Computed values

Within r²SCAN, the Cu$_{\mathrm{Fe}}$ defect in Co$_2$FeAl in Fm-3m, No. 225 (x_Cu = 12.5%) is found to have a density of states within about 0.4 eV of the Fermi level of 0.396 states/eV per atom, a spin polarisation near the Fermi level of -11.43 %, a net spin moment of the cell of 38.94 μB and a largest spin moment on one atom of 2.981 μB. Within HSE, the Co$_{\mathrm{Fe}}$ defect in cubic BaFeO$_3$ in Pm-3m, No. 221 (1 of 7 replaced) (remark: doubtful: it includes the strain energy of another functional's geometry) is found to have a substitution energy of 1.49 eV.